At the r2SCAN level, CoMo2B2 [No. 127] shows a magnetic moment per atom of 0.25 μ_B/atom. At the r2SCAN level, InNaK2As2 [No. 72] (temperature: 300, doping: 20) shows a Nv*K* for electrons (n = 10²⁰ cm⁻³, T = 300 K) of 1.0, an n-type power factor anisotropy at 300 K (best-axis peak over worst-axis value at the same doping) of 1.1, a complexity factor Nv*K* at a hole doping level of 10²⁰ cm⁻³ and T = 300 K of 1.3 and a ratio of the maximum p-type power factor along the best axis to the worst-axis power factor at the same carrier concentration and 300 K of 49.1. At the r2SCAN level, AlInSe3 [No. 160] shows a crystallographic density Dx of 4.80 g/cm3, a decomposition energy ΔEd (compound minus competing phases) of 39 meV/atom and a cohesive energy Ec of 3.54 eV per atom. At the r2SCAN+rVV10 level, TiBr3 [P-1] shows a crystallographic density Dx of 4.26 g/cm3 and a cohesive energy Ec of 3.78 eV per atom. In the lab, TiBr3 (R-3) shows a density of 4.4 g/cm³. In the lab, TiBr3 (phase not stated) shows a cohesive energy of 3.41 eV per atom (heats of formation). At the HSE06 level, Cs2AgNbSe4 [Fddd] shows a calculated band gap Eg of 2.36 eV. At the r2SCAN level, V2MoO8 [P1] shows an ε∞ (r2SCAN) of 4.15. According to r2SCAN, CoNb [No. 221] has a site magnetic moment (max.) of 1.71 μB, a μ0M of 0.74 T, an absolute value of the spin polarization at EF of 25 % and a lowest energy among non-FM spin configurations, referenced to FM of 43 meV per magnetic atom. At the r2SCAN level, Ni3In2S2 [P-3m1] (no spin) shows a formation enthalpy of -0.26 eV per atom.